DFT (PBE) predicts that HfZrGeSiO8 [I-4] (1 + 1 superlattice) has a calculated band gap of 4.2 eV.
DFT (PBE) gives ordered GaP<sub>0.5</sub>Sb<sub>0.5</sub> [R3m] a formation energy of -0.2 eV per atom.
GLLB-SC gives SrCd2As2 [P-3m1] a calculated band gap of 0.7 eV.
r2SCAN+D4 gives a nanosheet of ordered AlSe<sub>0.5</sub>S<sub>0.5</sub> (bilayer, 0° twist, Se at the hollow site) an electron affinity of 4.0 eV.
rev-vdW-DF2 gives a nanosheet of Ta<sub>2</sub>SiS<sub>2</sub> (bilayer, 180° twist, S on top of S) a density of states within about 0.2 eV of the Fermi level of 0.353 states/eV per atom.
PBE+D3(BJ) predicts that a nanosheet of PtSe<sub>2</sub> (bilayer, parallel stacking, Se above subsurface Se) has an ionization potential of 4.8 eV.
r2SCAN meta-GGA predicts that Co<sub>2</sub>NiPtSi<sub>4</sub> [Pmm2] (1:1 superlattice) has a calculated band gap of 0.0 eV.
DFT (PBE) gives TaNb<sub>3</sub>BiAsP<sub>2</sub> [Pmm2] (1:1 superlattice) a density of states within about 0.4 eV of the Fermi level of 0.385 states/eV per atom.
PBE+D3(BJ) gives MoTaS4 [P-6m2] a lattice constant a of 3.228 Å, a lattice constant c of 11.99 Å, a density of 6.216 g/cm³, a mean distance to the nearest neighbour of 2.434 Å and a mean distance from S to its 3 nearest neighbours of 2.434 Å.
r2SCAN meta-GGA gives In<sub>2</sub>GaSb<sub>3</sub> [I-4m2] a formation energy of -0.2 eV per atom.
DFT-LDA gives MoRe<sub>3</sub> [P-6m2] a density of states within about 0.4 eV of the Fermi level of 1.013 states/eV per atom.
PET-OMat-S (machine-learned potential) gives Pb<sub>3</sub>CdSe<sub>2</sub>S<sub>2</sub> [R-3m] (4:4 superlattice) a volume of 27 Å³ per atom.